Calculated properties

V₂WC₂ in R3̄m, no. 166; DFT-r2SCAN; formation enthalpy: -0.3 eV atom⁻¹
W2TiSi2C5 in R3m; PET-MAD-S 1.6 (machine-learned potential); lowest zone-centre optic mode frequency (negative when imaginary): 59.74 cm-1
LiRbCl₂ in P4/nmm, no. 129; DFT-PBEsol; formation enthalpy: -1.9 eV atom⁻¹
Na₂Li₂SeTe in P4mm, no. 99; DFT-PBEsol; formation enthalpy: -0.9 eV atom⁻¹
Al₂ZnW in I4̄m2, no. 119, biaxially strained by +2% in the (001) plane; DFT-HSE06; mean atomic volume: 15 Å³ per atom
Al₄PAs₂Sb in I4̄, no. 82; DFT-r2SCAN; mean atomic volume: 24 Å³ per atom
SrBa₃ in Pmm2, no. 25; mBEEF; electronic density of states near the Fermi level (within about 0.2 eV): 1.517 states/eV per atom; average vF: 1.977 10⁵ m/s
Cu₂RbCs₃P₂ in Pm, no. 6, biaxially strained by -1.2% in the (100) plane; DFT-PBEsol (remark: doubtful); static relative permittivity: 14